| compound | space group | system | theory | remark | result |
|---|---|---|---|---|---|
| K2CaCd2Te4 | C2/m | - | PBEsol+D3 | doubtful: it includes the strain energy of another functional's geometry | formation energy -0.96 eV per atom |
| Ti<sub>2</sub>Co<sub>3</sub>NiAl<sub>6</sub> | I4mm | under 3 GPa | HISS | - | density of electronic states g(E) within roughly 0.4 eV on either side of the Fermi level 0.274 states/eV per atom |